tetragonal (P42/nmc) HfO2 with N on 1.56% of the anion sites and F on 1.56% of the anion sites, Hf32O62NF supercell, zero stress by r2SCAN+rVV10 → density (ρ) 10.576 g cm⁻³, effective polar phonon wavenumber 114 cm-1
amorphous InGaZnO4 quenched at 3 K/ps, H atom (of a hydroxyl; nearest O at 0.988 and 1.87 Å; its O has Zn at 1.99 Å (which has 4 O), Zn at 2.07 Å (4 O), Zn at 2.08 Å (5 O)) at interstitial H (charge -1; as a hydroxyl; nearest metals Zn at 2.3 Å, Zn at 2.6 Å, Zn at 2.6 Å, In at 2.7 Å and Zn at 2.9 Å) by HSE06 on r2SCAN geometries (remark: such values missed their lab check, which had only other elements; a learned potential made the glass; metals trap two of the electrons, and in HSE06 such forms are almost never as stable as charge +1; includes a lasting rearrangement of the glass) → ²H quadrupolar coupling constant (C_Q) 0.228 MHz, η_Q 0.07
reaction Ni(CH3N(CH3)CH2C(CH3)O)* → Ni* + CH3N(CH3)CH2C(CH3)O* on Ni-terminated δ-Ni2Si(100) (axes b < a < c) by rev-vdW-DF2 (remark: this method missed its lab check; no saddle, as the path falls straight to the products) → proposed-path barrier height above the adsorbed initial state 0.40 eV
cubic dysprosium sesquioxide, Mo at an interstitial site, using elemental reference phases for the atomic chemical potentials by r2SCAN with HSE06 band edges (remark: a lower state may be missing; an unsure finite-size correction; the guest's 4f shell is frozen; not checked against measurements) → formation energy with the Fermi level at midgap 3.20 eV, stable charge state q at midgap E_F 3 e
H-covered Ge(001)-2×1, reaction H* + H* → H2(g) (recombinative desorption; both atoms leave one Ge atom) with both atoms from the first of two neighbouring top atoms that aren't dimerised (GeH-H and GeH-H), 2.56 nm² slab cell by transition-state theory on r2SCAN+rVV10 (remark: this method missed its lab check on barriers) → decadic logarithm of the kinetic constant for passing over the barrier, k in s⁻¹, at 300 °C -0.3, decadic logarithm of the kinetic constant for passing over the barrier, k in s⁻¹, at 400 °C 1.7, decadic logarithm of the kinetic constant for passing over the barrier, k in s⁻¹, at 500 °C 3.3
amorphous HfO2 with 6.7 OH per nm², N atom (bonded to 2 C and Hf) of intact adsorbed HfCp(NMe2)3, coverage 0.84 per nm² by r2SCAN on r2SCAN+rVV10 geometries (remark: one small patch, and a learned potential made the glass; at best metastable, as a reacted form is lower; a bond of the surface opens) → ground-state QTAIM charge of N -1.31 e, QTAIM charge of N in the presence of the core hole, including the hole's charge -1.20 e, Bader electron gain ΔN of the adsorbate in response to core ionization (overestimates the transferred charge) 0.13
non-crystalline In–Ga–Zn oxide with [In]:[Ga]:[Zn] = 10:1:1, O atom (bonded to 3 In and 1 Zn; 1.89 Å from the defect) at interstitial H (charge -1; as a hydroxyl; nearest metals Zn at 2.3 Å, Ga at 2.4 Å, In at 2.6 Å, In at 2.6 Å and In at 2.9 Å) by DFT-r2SCAN (remark: not checked against measurements; a learned potential made the glass; it may ionize in a larger cell; metals trap two of the electrons, and in HSE06 such forms are almost never as stable as charge +1; includes a lasting rearrangement of the glass; without the cell's charged background, about 0.2 eV higher per unit of positive charge; with the core hole its sign may differ) → O 1s XPS binding energy shift (initial-state approximation) referenced to the mean of all O sites in the defect-free film 0.07 eV, initial-state ΔBE(O 1s) vs. the same atom without the defect 0.38 eV
Si2H6(ads) → SiH3SiH2(ads) + H(ads) on Mo(110) at a N(CH3)2 precoverage of 4.5 nm⁻², simulation cell of 1.12 nm² in the surface plane by harmonic transition-state theory on RPBE//rev-vdW-DF2 (remark: it may split as it lands; the saddle is mainly another motion than the bond's breaking; the reactant is unbound in this method, so this means little) → log10 of the rate constant of the forward reaction in s⁻¹ at 200 °C -6.3, log10 of the rate constant of the forward reaction in s⁻¹ at 300 °C -3.3, log10 of the rate constant of the forward reaction in s⁻¹ at 400 °C -1.2
hydroxyl-covered wurtzite-type ZnO(0001) bearing 5.6 bridge-bonded OH groups per square nanometer, Zn atom (in C2H5Zn; bonded to C, and to 2 O of the surface) of the adsorbed product of the step O-H* + ZnEt2 → O-ZnEt* + C2H6, surface concentration Γ = 0.92 nm⁻² by HSE06 ΔSCF on r2SCAN+rVV10 geometries (remark: its lab check passed, but had no case like this; the slab has an unscreened polarization field; the slab's own field lowers the top's lines by roughly 0.2 eV against the substrate's; its calibration, in a metal, may not carry over; the product may have lower forms) → Zn 2p3/2 BE (vs. E_vac of the adsorbate-free surface, one-point calibration to experiment) 1024.87 eV
hexagonal lanthanum sesquioxide [P-3m1], La vacancy, charge state -2, total spin 1/2, point group approx. Cs by DFT-HSE06 (remark: this charge is never the stable one; the state is in doubt) → integrated spin density summed over all La sites -0.01 electrons, integrated spin density summed over all O sites 1.02 electrons
unimolecular decomposition of MgFCl(g) to MgCl(g) and F(g) by ωB97M-V//ωB97X-D3(BJ) (remark: not checked against measurements) → BDE(0 K) 5.99 eV
gas-phase ligand exchange Pt(MeCp)(CH3)3 + Zn(C2H5)2 → Pt(C2H5)(MeCp)(CH3)2 + Zn(C2H5)(CH3) by ωB97X-D3(BJ) → reacting Pt-C bond length in reactant 1 2.05 Å, Mayer bond order of the reacting Pt-C bond in the first reactant 0.95, Hirshfeld atomic charge on platinum in reactant 1 0.49 e, r(Zn-C) for the reacting bond of reactant 2 1.96 Å, second-reactant Mayer bond order for the Zn–C bond that undergoes reaction 0.97, zinc partial charge in reactant 2 (Hirshfeld scheme) 0.48 e
the aqueous cleavage of the Si-O bond of SiF3-OSiH3 (a cluster model of SiO2) by HF with H3PO4, 3 further explicit waters, etchant at 1 mol/L, its parts already together, associative path by r2SCAN-D4/SMD//B3LYP-D4 (remark: this method missed its lab check) → ΔG of the reactant complex vs. separated reactants (25 °C) 31.3 kJ mol⁻¹, relative Gibbs energy of TS1 (Si-F bond forming and H transfer, 25 °C, separated reactants taken as zero) 25.8 kJ mol⁻¹, G(first intermediate, adduct) − G(separated reactants) at 25 °C -1.0 kJ mol⁻¹, Gibbs free energy of TS2 (Si–O bond formation) relative to the separated reactants at 25 °C 28.4 kJ mol⁻¹, Gibbs free energy of the second intermediate (adduct) relative to the separated reactants at 25 °C 8.7 kJ mol⁻¹, ΔG(INT3, adduct) vs. separated reactants at 25 °C -0.6 kJ mol⁻¹
amorphous SiO2 film surface with an areal OH density of 4.1/nm², tetrakis(dimethylamido)hafnium adsorbed on a full inhibitor layer of butanoic acid (bound by nPrCOOH + OH* → C4H7O2* + H2O; 3.4 per nm²), lateral cell area: 1.45 nm² by optB88-vdW//r2SCAN+rVV10 (remark: not checked against measurements; one patch of a glass that a learned potential made; the slab has a lower form) → adsorption energy for molecular (undissociated) adsorption, negative if favorable -1.18 eV
CCHCH2CCCH2CH2CHO adsorbed on Ru(0001) by rev-vdW-DF2 → adsorbate net charge from Bader charge analysis -1.48 e, ΔΦ_ads at an area of 1.02 nm² per adsorbate -0.88 eV, upper end of the adsorbate's harmonic vibrational spectrum 3046 cm-1
tantalum(IV) carbide [Fm-3m], Mo diffusion via vacancies, at a Ta lattice site with a paired Ta vacancy, rich limits bounded by the pure elements or by spontaneously forming vacancies, no competing compounds included by DFT-r2SCAN (remark: this method missed its lab check; a lower path may be missing; diffusion in real samples may be far faster) → Ta-rich activation energy for diffusion via equilibrium vacancies 7.47 eV, C-rich activation energy for diffusion via equilibrium vacancies 6.84 eV
2-atom Rh cluster on bare C54-TiSi2(001), energetically lowest form found, including reactive binding to the surface by RPBE (remark: the same calculation in r2SCAN+rVV10 missed its lab check; it reacts with the surface, and a lower structure may well be missing; the thin slab distorts; the surface is metastable, as it has a lower form) → energy per atom relative to the bulk metal -0.77 eV, per-atom atomisation energy of the adsorbed cluster into gas-phase atoms, leaving the clean slab 5.76 eV
gaseous SnCl2(NH3), name: amminedichlorotin by binary-encounter-Bethe (BEB) theory on Hartree-Fock orbitals with an ωB97M-V threshold (remark: not checked against measurements) → Maxwellian EII rate coefficient at kT_e = 2 eV 4.7e-16 m³/s, Maxwellian EII rate coefficient at kT_e = 3 eV 3.6e-15 m³/s, Maxwellian EII rate coefficient at kT_e = 5 eV 2.2e-14 m³/s, Maxwellian EII rate coefficient at kT_e = 10 eV 1e-13 m³/s
the gas-phase dissociative ionization e⁻ + WF3(NH2) → WF2(NH2) + F⁺ + 2 e⁻ by ωB97M-V//ωB97X-D3(BJ) (remark: not checked against measurements; a ground state's spin is unsure) → thermodynamic threshold (T = 0 K) 22.62 eV
amorphous MoO3 with 4.1 OH per nm² (a model of molybdenum's native oxide) versus amorphous SiO2 with 4.1 OH per nm², initial uptake of RuO4 with no inhibitor, precursor at 10 Pa by transition-state theory on optB88-vdW//r2SCAN+rVV10 (no better than guessing on published processes) (remark: r2SCAN+rVV10 missed its lab check on sticking probabilities; first steps on ideal surfaces, not a film's selectivity; one patch of a glass that a learned potential made; the limits are for a further step that takes 1 s or no time; the slab has a lower form; this approach missed its lab check on selectivity; uptake on oxidised Mo is rough) → log₁₀ of uptake rate on oxidized Mo over SiO2 (lower limit, 150 °C) -10.9, log₁₀ of uptake rate on oxidized Mo over SiO2 (lower limit, 250 °C) -11.0, log₁₀ of uptake rate on oxidized Mo over SiO2 (lower limit, 350 °C) -11.1, log10(r_ox-Mo/r_SiO2) upper bound (150 °C) 14.1, log10(r_ox-Mo/r_SiO2) upper bound (250 °C) 14.1, log10(r_ox-Mo/r_SiO2) upper bound (350 °C) 14.1
Si(001) with an overlayer of SiO2 (model 2), Si atom (bonded to 2 O at 1.61 to 1.63 Å and 2 Si at 2.32 to 2.35 Å; 2.3 Å from the defect's centre; 1.3 Å into the Si from the interface) at a regular Si-Si bond with added H (charge 0; spin moment 1 μB; 1.8 Å into the Si from the interface) in a stack by PBEsol ΔSCF on HSE06 geometries (remark: atoms' shifts narrowly missed their lab check; one small model of the interface; the mean of any spin-split line; atoms move off their sites; the passivant doesn't stay bonded at the defect; the named bond stays whole, and another breaks; the frozen core made Si's shifts 12% too large in test molecules) → Si 2p chemical shift relative to the same atom in the absence of the defect -0.17 eV
tungsten monocarbide [P-6m2], free-standing 1.19 nm diameter [10-10] nanowire, longitudinal transport at 300 K, one 54-atom W27C27 unit per period by RPBE on rescaled r2SCAN geometries (remark: not checked against measurements; the k-mesh may miscount a channel) → Sharvin conductance 2.59 G₀, area-normalized ballistic conductance 0.177 ×10¹⁵ S/m², ballistic conductance per unit area normalised by its bulk value 0.644, electrical conductivity normalized to the bulk value for the same constant relaxation time 0.143, relative contribution of the majority spin channel to the total ballistic conductance 47 %
MoO2Cl2/β-Mo2N(001) (mixed Mo/N termination) by rev-vdW-DF2 → zero-point energy change on adsorption (ΔZPE) 0.03 eV, adsorbate net charge from Bader charge analysis -1.57 e, ΔΦ_ads at an area of 1.08 nm² per adsorbate 0.55 eV, upper end of the adsorbate's harmonic vibrational spectrum 698 cm-1
alpha-aluminum(III) oxide [R-3c], interstitial O next to interstitial O, charge 0, atom: O with 1 O at 1.38 Å and 2 Al at 1.75 to 1.80 Å, part of the defect by HSE06 ΔSCF on r2SCAN geometries (remark: such values missed their lab check) → O 1s core-level shift relative to the perfect crystal 1.75 eV